DFT results

According to r2SCAN, H interstitial in 3:2:1 (In:Ga:Zn) amorphous In-Ga-Zn oxide (mean over sites, Fermi level at the conduction band minimum, against ½H2) (remark: a learned potential made the glass; not checked against measurements; some of its traps are shallow in r2SCAN, and may ionise in a larger cell) has an E_form, charge state -1 of 0.97 eV.

According to optB88-vdW//rev-vdW-DF2, CH3C(CH2)N/NiSi(010) (Ni/Si-terminated, axis convention b < a < c) (remark: the same calculation in rev-vdW-DF2 missed its lab check) has an E_f [CH4(g)/NH3(g)/H2(g) reference] of 1.77 eV.

According to rev-vdW-DF2, the CH2CHCCH2 adsorbate on Ir(111) (remark: this method missed its lab check) has a formation energy referenced to gas-phase CH4 and H2 of 2.52 eV.

At the r2SCAN+rVV10//rev-vdW-DF2 level, the Mo(N(CH3)2)3 surface species on the Si-terminated (110) face of Mo5Si3 (remark: the same calculation in rev-vdW-DF2 missed its lab check) shows a formation energy referenced to solid Mo and gas-phase CH4, NH3 and H2 of 5.15 eV.

At the RPBE//rev-vdW-DF2 level, the CCHCHCCHC(C)O adsorbate on Rh(211) (remark: the same calculation in rev-vdW-DF2 missed its lab check) shows an E_f [CH4(g)/H2O(g)/H2(g) reference] of 10.36 eV.

According to HSE06, interstitial H near the interface of amorphous Al2O3 on amorphous InGa3Zn2O8 (1.3 Å into the amorphous InGa3Zn2O8 from interface 2, bonded to 1 O at charge +1, bonded to 1 Ga + 1 In at charge -1, Fermi level at the VBM of amorphous InGa3Zn2O8, against H2 molecules) (remark: one site in one model; not converged with the cell's size; its depth differs with its charge; not checked against measurements) has an E_form(q = -1) of 4.44 eV.

According to HISS, O interstitial in 3:1:1 (In:Ga:Zn) amorphous In-Ga-Zn oxide (at a site where it rests at charge 0 as a peroxide ion, with O bonded to Ga at 1.97 Å, In at 2.19 Å, and O bonded to Zn at 2.01 Å, In at 2.20 Å, Fermi level at the conduction band minimum, against ½O2) (remark: a learned potential made the glass; not checked against measurements, and a related check on crystals missed; one site in one model) has an E_form, charge state 0 of 0.76 eV and an E_form, charge state -2 of -0.61 eV.

At the rev-vdW-DF2 level, CH3CH(CH3)NCHCNC(CH3)CH3 adsorbate on NiSi2(111), Si-terminated (remark: this method missed its lab check) shows an E_f [CH4(g)/NH3(g)/H2(g) reference] of 6.99 eV.

According to HISS, Cl_O in a-In2O3 (at an O site originally bonded to In at 2.05 Å, In at 2.11 Å, In at 2.20 Å, In at 2.23 Å, Fermi level at the conduction band minimum, against ½Cl2 and ½O2) (remark: a learned potential made the glass; not checked against measurements; one site in one model; the ion has left its site, so it's more like an interstitial near a neutral vacancy) has an E_form, charge state -1 of 3.90 eV.

At the r2SCAN+rVV10//rev-vdW-DF2 level, MoHO2F adsorbed on Mo(110) (remark: the same calculation in rev-vdW-DF2 missed its lab check) shows a formation energy referenced to solid Mo and gas-phase HF, H2O and H2 of -4.26 eV.

At the r2SCAN+rVV10//rev-vdW-DF2 level, Al(C2H5)I adsorbed on Al-terminated Al3Ti(110) (remark: the same calculation in rev-vdW-DF2 missed its lab check) shows a formation energy referenced to solid Al and gas-phase CH4, HI and H2 of -0.94 eV.

At the RPBE//rev-vdW-DF2 level, Ir(acac)2 adsorbed on Si-terminated IrSi(011) (axes b < a < c) (acac: acetylacetonate) (remark: the same calculation in rev-vdW-DF2 missed its lab check) shows a formation energy referenced to solid Ir and gas-phase CH4, H2O and H2 of 12.45 eV.

According to r2SCAN, an O vacancy near the interface of amorphous HfO2 on amorphous In3GaZn2O8 (6.4 Å into the amorphous In3GaZn2O8 from interface 1, at a site bonded to 1 Ga + 2 In + 1 Zn, Fermi level at the VBM of amorphous In3GaZn2O8, against O2 molecules) (remark: one site in one model; not checked against measurements) has an E_form(q = 0) of 3.64 eV.

At the DD-PBE0 level, nitrogen incorporated in place of oxygen in an amorphous oxide of In, Ga and Zn in the atomic ratio 1:2:1 (at an O site originally bonded to Ga at 1.95 Å, Ga at 1.98 Å, Zn at 2.03 Å, In at 2.16 Å, Fermi level at the conduction band minimum, against ½N2 and ½O2) (remark: a learned potential made the glass; not checked against measurements, and a related check on crystals missed; a single hole may be bound too weakly; one site in one model) shows an E_form, charge state 0 of 4.88 eV.

At the HSE06 (relaxed in HSE06) level, interstitial molecular O2 in amorphous In-Ga-Zn-O with In:Ga:Zn of 2:1:2 (at a site beside a void where it rests at charge 0 as a triplet O2 molecule, with O bonded to no metal, and O bonded to Zn at 2.44 Å, Fermi level at the conduction band minimum, against O2 gas) (remark: a learned potential made the glass; not checked against measurements, and a related check on crystals missed; without dispersion; one site in one model; includes a lasting rearrangement of the glass) shows an E_form, charge state -1 of 0.30 eV and an E_form, charge state -2 of 0.12 eV.

At the optB88-vdW//rev-vdW-DF2 level, the CH2CH adsorbate on Pt(111) (remark: the same calculation in rev-vdW-DF2 missed its lab check) shows a formation energy referenced to gas-phase CH4 and H2 of 1.42 eV.

According to r2SCAN, chlorine interstitial in melt-quenched amorphous InGaZnO4 (3 K/ps) (mean over sites, Fermi level at the conduction band minimum, against ½Cl2) (remark: a learned potential made the glass; not checked against measurements) has an E_form, charge state -1 of -0.68 eV.

According to RPBE//rev-vdW-DF2, Cu(CF3C(O)CC(CF3)O)(ads) on Cu(111) (remark: the same calculation in rev-vdW-DF2 missed its lab check) has a formation energy w.r.t. Cu(s) + H2O(g) + CH4(g) + HF(g) + H2(g) of 13.45 eV.

At the r2SCAN+rVV10//rev-vdW-DF2 level, CH2CH adsorbate on NbSi2(10-12), Si-terminated (remark: the same calculation in rev-vdW-DF2 missed its lab check) shows a formation energy referenced to gas-phase CH4 and H2 of 1.55 eV.

At the HISS level, interstitial C near the interface of SiO2 with the ±c faces of 4H-SiC (0.5 Å into the 4H-SiC from interface 1, the Si face, (0001), of 4H-SiC against SiO2, bonded to 2 C + 1 Si at charge +2, bonded to 1 C + 3 Si at charge -2, Fermi level at the VBM of 4H-SiC, against graphite) (remark: one site in one model; not checked against measurements) shows an E_form(q = +2) of 2.67 eV, an E_form(q = +1) of 3.60 eV and an E_form(q = 0) of 5.08 eV.

At the RPBE//rev-vdW-DF2 level, atomic Cu adsorbed on Al-terminated θ-CuAl2(001) (remark: the same calculation in rev-vdW-DF2 missed its lab check; the surface itself rearranges) shows a formation energy with solid elemental Cu as reference of 0.32 eV.

At the RPBE//rev-vdW-DF2 level, Ti(N(CH3)2)(NH) adsorbed on the N/Ti-terminated TiN(100) surface (remark: the same calculation in rev-vdW-DF2 missed its lab check) shows a formation energy referenced to solid Ti and gas-phase CH4, NH3 and H2 of 2.09 eV.

According to optB88-vdW//rev-vdW-DF2, CH3NHCH2 on Al/Co-terminated CoAl(110) (remark: the same calculation in rev-vdW-DF2 missed its lab check) has an E_f [CH4(g)/NH3(g)/H2(g) reference] of 1.22 eV.

At the HSE06 level, oxygen interstitial (O_i) in amorphous Ga2O3 (at a site where it rests at charge 0 as a peroxide ion, with O bonded to Ga at 1.97 Å, Ga at 1.98 Å, and O bonded to Ga at 1.94 Å, Ga at 1.95 Å, Fermi level at the conduction band minimum, against ½O2) (remark: a learned potential made the glass; not checked against measurements, and a related check on crystals missed; one site in one model) shows an E_form, charge state 0 of 0.96 eV and an E_form, charge state -2 of -2.19 eV.

At the optB88-vdW//rev-vdW-DF2 level, Ru(hfac)2 adsorbed on Ru(0001) (hfac: hexafluoroacetylacetonate) (remark: the same calculation in rev-vdW-DF2 missed its lab check) shows a formation energy w.r.t. Ru(s) + H2O(g) + CH4(g) + HF(g) + H2(g) of 15.69 eV.

At the r2SCAN level, a neutral Mo vacancy in Mo2C (space group Pbcn) (remark: not checked against measurements) shows a formation energy referenced to bulk Mo of 2.52 eV.

At the HSE06 level, nitrogen incorporated in place of oxygen in an amorphous oxide of In, Ga and Zn in the atomic ratio 4:1:1 (at an O site originally bonded to Ga at 1.98 Å, Zn at 2.05 Å, In at 2.11 Å, In at 2.21 Å, Fermi level at the conduction band minimum, against ½N2 and ½O2) (remark: a learned potential made the glass; not checked against measurements, and a related check on crystals missed; a single hole may be bound too weakly; one site in one model; may include the glass's own relaxation) shows an E_form, charge state 0 of 4.99 eV.

According to HSE06, one added water molecule (whole or as two hydroxyls) in amorphous In-Ga-Zn oxide (In:Ga:Zn = 2:1:3) (at a site beside a void where it rests at charge 0 as two hydroxyls, with O bonded to Ga at 2.02 Å, In at 2.12 Å, and O bonded to Ga at 1.89 Å, Zn at 2.06 Å, In at 2.43 Å, Fermi level at the conduction band minimum, against water vapour) (remark: a learned potential made the glass; not checked against measurements, and a related check on crystals missed; without dispersion; one site in one model) has an E_form, charge state 0 of -0.86 eV.

According to HSE06, substitutional N on the O site in amorphous In-Ga-O (In:Ga = 3:1) (at an O site originally bonded to Ga at 1.93 Å, Ga at 1.93 Å, In at 2.13 Å, Fermi level at the conduction band minimum, against ½N2 and ½O2) (remark: a learned potential made the glass; not checked against measurements, and a related check on crystals missed; a single hole may be bound too weakly; one site in one model) has an E_form, charge state 0 of 4.51 eV.

At the optB88-vdW//rev-vdW-DF2 level, ZrCl adsorbed on Si-terminated ZrSi2(021) (axes c < a < b) (remark: the same calculation in rev-vdW-DF2 missed its lab check) shows a formation energy E_f with respect to solid zirconium and gaseous HCl and H2 of -2.78 eV.

At the RPBE//rev-vdW-DF2 level, CN adsorbate on CoSi2(111), Si-terminated (remark: the same calculation in rev-vdW-DF2 missed its lab check) shows an E_f [CH4(g)/NH3(g)/H2(g) reference] of 3.03 eV.

At the r2SCAN+rVV10//rev-vdW-DF2 level, Ta(CH3OH)(CH3O)3N adsorbed on N-terminated ε-TaN(10-11) (remark: the same calculation in rev-vdW-DF2 missed its lab check) shows a formation energy w.r.t. Ta(s) + CH4(g) + H2O(g) + NH3(g) + H2(g) of -3.15 eV.